Computed values

We ran GGA-PBEsol on L12 Ni3Ge (P = 4 GPa) (remark: doubtful) and found that its EPC constant λ is 0.098 and its 300 K electron mean free path is 12.39 nm.